Calculated properties

monoclinic LaTaO4 (P2/c) was studied in r2SCAN meta-GGA, where its root mean square displacement (RMSD) of O along the crystallographic a axis at 298 K equals 0.082 Å, its rms displacement of O along the b axis at 298 K equals 0.084 Å and its u_rms,∥c(O, 298 K) equals 0.084 Å. monoclinic Ba2Zn2As2O (C2/m) was studied in r2SCAN meta-GGA, where its root mean square displacement (RMSD) of Ba along the crystallographic a axis at 298 K equals 0.097 Å, its rms displacement of Ba along the b axis at 298 K equals 0.105 Å, its u_rms,∥c(Ba, 298 K) equals 0.102 Å, its root mean square displacement (RMSD) of Zn along the crystallographic a axis at 298 K equals 0.097 Å, its rms displacement of Zn along the b axis at 298 K equals 0.095 Å and its u_rms,∥c(Zn, 298 K) equals 0.113 Å. Within r2SCAN+rVV10, orthorhombic AlBS3 (Cmc21) is found to have a root mean square displacement (RMSD) of Al along the crystallographic a axis at 298 K of 0.076 Å, an rms displacement of Al along the b axis at 298 K of 0.099 Å, a u_rms,∥c(Al, 298 K) of 0.079 Å, a root mean square displacement (RMSD) of B along the crystallographic a axis at 298 K of 0.082 Å, an rms displacement of B along the b axis at 298 K of 0.097 Å and a u_rms,∥c(B, 298 K) of 0.078 Å. Ga2TeSe2 (Cc) was studied in r2SCAN+rVV10, where its root mean square displacement (RMSD) of Se along the crystallographic a axis at 298 K equals 0.120 Å, its rms displacement of Se along the b axis at 298 K equals 0.120 Å and its u_rms,∥c(Se, 298 K) equals 0.139 Å.